Computed values

Formula  Case  Theory  Remark  E<sub>a</sub>,app (from the gas-phase reactant) [eV]
reaction Ru(acac)3* → Ru(acac)2* + acac* on Ru(0001) precovered with 0.6 acac per nm²  1.59 nm² cell, acac: acetylacetonate  rev-vdW-DF2  this method missed its lab check on clean surfaces' barriers; the barrier may be too high, as the path starts above the reactants' lowest state; any barrier to entering the layer is left out; DFT didn't follow the whole path  -2.05
the reaction Rh(C2H4)2(Cp)* → Rh(cyclo[CCHCHCHCH])(C2H4)2* + H* on Rh(111) precovered with 5.1 H per nm²  1.57 nm² cell  optB88-vdW//rev-vdW-DF2  the same calculation in rev-vdW-DF2 missed its lab check on clean surfaces' barriers; any barrier to entering the layer is left out  -0.74
reaction N2H4* → 2 NH2* on Mo(110) precovered with 1.7 PhEt per nm²  1.75 nm² cell, PhEt: ethylbenzene  rev-vdW-DF2  this method missed its lab check on clean surfaces' barriers; the search may have missed a lower arrangement of the layer; any barrier to entering the layer is left out  -0.99
the reaction N2O* → NO* + N* on Ir(111)  -  RPBE//rev-vdW-DF2  -  0.59